DFT results

| formula | symmetry | system | functional | remark | result |
|---|---|---|---|---|---|
| double perovskite WNiSr2O6 | I4/m | (1 0 0)-oriented surface, slab thickness = 11.2 Å | HSE06 | not the ground state | E_vac − E_CBM 3.4 eV |
| Ge2SiC | Pmm2 | - | RPBE | - | DOS within ~0.4 eV of EF 0.238 states/eV per atom |
| hexagonal Ta5Si3 | - | point defect Vac_Si×, Ta-rich environment, 32 atoms per supercell | r²SCAN | - | ΔEf 2.1 eV |
| demicheleite-(I) (BiSI) | - | point defect Bi_S×, supercell of 24 atoms | LDA | doubtful | total magnetization of the cell 0.318 Bohr magnetons; largest single-site spin moment (m_max) 0.069 Bohr magnetons |
| rock-salt YSb | Fm-3m | Sn substituting for Sb, 12.5% Sn | PBEsol | doubtful | DOS within ~0.4 eV of EF 0.265 states/eV per atom |
| Cd2SeTe | P-4m2 | under +2% of biaxial strain in the (001) plane | HSE06 | - | computed largest energy gap near the Fermi level 1.407 eV; computed occupied-unoccupied gap 1.407 eV |
| Hg2Sr3 | P4/mbm | (1 0 0)-oriented surface, slab thickness = 13.7 Å | PBE | doubtful | DOS within ~0.2 eV of EF 0.840 states/eV per atom |
| PtRb2I6 | Fm-3m | (1 1 1)-oriented surface, slab thickness = 19.3 Å | PBEsol | - | IP 5.4 eV |
| FeNiB2 | Amm2 | (010) surface, 4.3 Å film | PBEsol | - | surface energy σ 3.4 J/m^2 |
| FeNaO2 | R-3m | (11-20)-oriented surface, slab thickness = 8.6 Å | RPBE | doubtful: it includes the strain energy of another functional's geometry | surface energy σ 0.6 J/m^2 |
| Sn2CdHgBa4 | R-3m | (10-10)-oriented surface, slab thickness = 8.7 Å | r2SCAN+rVV10 | - | WF 2.8 eV |
| α-quartz BeF2 | P3121 | (0001) surface, 8.8 Å film | r²SCAN | - | film thickness (nucleus to nucleus) 7.777 Å |